DFT results

When SrGe3S4 [Pm] is calculated with r²SCAN, the elastic constant (C11) is 56.6 GPa, the elastic constant (C12) is 37.5 GPa, the elastic constant (C13) is 19.8 GPa, the elastic constant (C22) is 85.7 GPa, the elastic constant (C23) is 17.0 GPa and the elastic constant (C33) is 76.9 GPa.
When tetragonal Nd4Na5Ge4O16F [I-4] is calculated with r²SCAN, the elastic constant (C16) is -0.7 GPa.
When orthorhombic AgSr2F8 [Immm] is calculated with r²SCAN, the elastic constant (C44) is 50.7 GPa, the elastic constant (C55) is 26.6 GPa and the elastic constant (C66) is 23.4 GPa.
We ran r²SCAN on orthorhombic ZnGeAsP [I212121] and found that its elastic constant (C44) is 63.9 GPa, its elastic constant (C55) is 62.9 GPa and its elastic constant (C66) is 62.8 GPa.
When cubic N2H8SnCl6 [Fm-3m] is calculated with r2SCAN+rVV10, the elastic constant (C11) is 23.6 GPa, the elastic constant (C12) is 13.8 GPa and the elastic constant (C44) is 8.6 GPa. Experiment gives it a C11 of 21.7 GPa (cubic, single crystal, 292 K), a C12 of 9.5 GPa (cubic, single crystal, 292 K) and a C44 of 10.6 GPa (cubic, single crystal, 292 K).
We ran r2SCAN+rVV10 on triclinic C11H8FeN4O7 [P-1] and found that its elastic constant (C45) is -0.6 GPa, its elastic constant (C46) is 4.7 GPa and its elastic constant (C56) is -0.4 GPa.
We ran r²SCAN on SrAgScSe3 [C2/m] and found that its elastic constant (C11) is 99.0 GPa, its elastic constant (C12) is 31.6 GPa, its elastic constant (C13) is 42.0 GPa, its elastic constant (C22) is 103 GPa, its elastic constant (C23) is 39.1 GPa and its elastic constant (C33) is 92.3 GPa.
We ran r²SCAN on monoclinic Ga2La4N [C2/m] and found that its elastic constant (C11) is 63.0 GPa, its elastic constant (C12) is 37.5 GPa, its elastic constant (C13) is 45.7 GPa, its elastic constant (C22) is 77.4 GPa, its elastic constant (C23) is 44.8 GPa and its elastic constant (C33) is 87.4 GPa.
We ran r²SCAN on monoclinic Sn2Ga4La3 [C2/m] and found that its elastic constant (C11) is 111 GPa, its elastic constant (C12) is 52.1 GPa, its elastic constant (C13) is 19.9 GPa, its elastic constant (C22) is 146 GPa, its elastic constant (C23) is 19.1 GPa and its elastic constant (C33) is 155 GPa.
We ran r²SCAN on orthorhombic Rh2TiZr [Cmcm] and found that its elastic constant (C44) is 101 GPa, its elastic constant (C55) is 75.3 GPa and its elastic constant (C66) is 44.2 GPa.
When orthorhombic Co2WB4 [Immm] is calculated with r²SCAN, the elastic constant (C11) is 605 GPa, the elastic constant (C12) is 199 GPa, the elastic constant (C13) is 188 GPa, the elastic constant (C22) is 578 GPa, the elastic constant (C23) is 186 GPa and the elastic constant (C33) is 669 GPa.
When triclinic C2H9FeNO7P2 [P-1] is calculated with r2SCAN+U+rVV10, the elastic constant (C11) is 107 GPa, the elastic constant (C12) is 30.7 GPa, the elastic constant (C13) is 25.6 GPa, the elastic constant (C22) is 97.5 GPa, the elastic constant (C23) is 14.3 GPa and the elastic constant (C33) is 53.6 GPa.